Computed values

## La3RuC4 (C2/m)
r2SCAN meta-GGA results
free-carrier plasma frequency: 2.68 eV
Fermi-surface rms average of vF: 3.36 ×10⁵ m/s
interconnect figure of merit ρλ: 24.9 ×10⁻¹⁶ Ω m²
smallest intraband plasma frequency: 2.07 eV
largest principal plasma frequency: 3.31 eV
resistivity scaling figure of merit ρλ for the best axis: 16.7 ×10⁻¹⁶ Ω m²

## orthorhombic Al9Co3Y2 (Cmcm)
r2SCAN meta-GGA results
free-carrier plasma frequency: 2.82 eV
Fermi-surface rms average of vF: 3.41 ×10⁵ m/s
interconnect figure of merit ρλ: 22.5 ×10⁻¹⁶ Ω m²
smallest intraband plasma frequency: 1.96 eV
largest principal plasma frequency: 3.28 eV
resistivity scaling figure of merit ρλ for the best axis: 16.8 ×10⁻¹⁶ Ω m²